compound & system & method & remark & result \\
\hline
thermal TiCl$_{4}$/SiH$_{4}$ ALD of TiSi$_{2}$ on C54-TiSi$_{2}$(131) with Si/Ti termination (a < b < c setting) & doses: 10 Pa for 2 s then 100 Pa for 10 s, with 5 s purges & a mean-field microkinetic model on RPBE//rev-vdW-DF2 (worse than guessing on published processes) & this model missed its lab check; some by-products' volatility is assumed; saturation is unsure, as dense layers rebuild the surface; no growth of TiSi2; that may be false, as this functional puts deposition too far uphill; the amount may depend on the film's assumed reach & net Si gain per ALD cycle at a substrate temperature of 400 °C 0.14 atoms/nm²; net Ti gain per ALD cycle at a substrate temperature of 400 °C 0.072 atoms/nm² \\
ZrSi$_{2}$ thermal ALD on ZrSi$_{2}$(021), Si-terminated (axes c < a < b), dosing ZrF$_{4}$, then SiHCl$_{3}$, then H$_{2}$ & doses: 10 Pa for 2 s then 100 Pa for 10 s then 100 Pa for 10 s, with 5 s purges & a mean-field microkinetic model on rev-vdW-DF2 (worse than guessing on published processes) & this model missed its lab check; some by-products' volatility is assumed; saturation is unsure, as dense layers rebuild the surface; etching; that may be false, as this functional puts deposition too far uphill & net Si gain per ALD cycle at a substrate temperature of 300 °C -0.31 atoms/nm²; net Zr gain per ALD cycle at a substrate temperature of 300 °C -0.15 atoms/nm²; net Si gain per ALD cycle at a substrate temperature of 400 °C -2.4 atoms/nm²; net Zr gain per ALD cycle at a substrate temperature of 400 °C -1.2 atoms/nm² \\
thermal ALD of Ti5Si3 on Si/Ti-terminated Ti5Si3(0001) from Ti(CH3CH(CH3)O)4, then SiH2Cl2 & doses: 10 Pa for 2 s then 100 Pa for 10 s, with 5 s purges & a mean-field microkinetic model on optB88-vdW//rev-vdW-DF2 (worse than guessing on published processes) & this model missed its lab check; the model has no sink for the precursor's carbon, so any that stays limits growth; some by-products' volatility is assumed; etching; that may be false, as this functional puts deposition too far uphill & net Si gain per ALD cycle at a substrate temperature of 200 °C -0.15 atoms/nm²; net Ti gain per ALD cycle at a substrate temperature of 200 °C -0.26 atoms/nm² \\
thermal ALD of TiSi on Si-terminated TiSi(210) (axes b < c < a) from Ti(C6H6)2, then Si2H6 & doses: 10 Pa for 2 s then 100 Pa for 10 s, with 5 s purges & a mean-field microkinetic model on r2SCAN+rVV10//rev-vdW-DF2 (worse than guessing on published processes) & this model missed its lab check; the model has no sink for the precursor's carbon, so any that stays limits growth; no growth of TiSi, with solid C favoured; that may be false, as this functional puts deposition too far uphill & net Si gain per ALD cycle at a substrate temperature of 100 °C 0.00 atoms/nm²; net Ti gain per ALD cycle at a substrate temperature of 100 °C 0.00 atoms/nm²; net Si gain per ALD cycle at a substrate temperature of 400 °C 0.00 atoms/nm²; net Ti gain per ALD cycle at a substrate temperature of 400 °C 0.00 atoms/nm² \\
thermal atomic layer deposition of TaSi$_{2}$ from TaBr$_{5}$ followed by SiH$_{2}$Cl$_{2}$ on the Si-terminated TaSi$_{2}$(10$\bar{1}$2) surface & doses: 10 Pa for 2 s then 100 Pa for 10 s, with 5 s purges & a mean-field microkinetic model on optB88-vdW//rev-vdW-DF2 (worse than guessing on published processes) & this model missed its lab check; some by-products' volatility is assumed; no growth of TaSi2; that may be false, as this functional puts deposition too far uphill & net Si gain per ALD cycle at a substrate temperature of 200 °C 0.00 atoms/nm² \\
thermal ALD of RuSi on Ru/Si-terminated CsCl-type RuSi(110) from Ru(acac)2(CO)2, then SiH2I2 & doses: 10 Pa for 2 s then 100 Pa for 10 s, with 5 s purges, acac: acetylacetonate & a mean-field microkinetic model on r2SCAN+rVV10//rev-vdW-DF2 (worse than guessing on published processes) & this model missed its lab check; the model has no sink for the precursor's carbon, so any that stays limits growth; some by-products' volatility is assumed; saturation is unsure, as dense layers rebuild the surface; no growth of RuSi, with solid SiO2 favoured; that may be false, as this functional puts deposition too far uphill & net Si gain per ALD cycle at a substrate temperature of 100 °C 0.0061 atoms/nm²; net Ru gain per ALD cycle at a substrate temperature of 300 °C 0.00 atoms/nm²; net Si gain per ALD cycle at a substrate temperature of 300 °C 0.00 atoms/nm² \\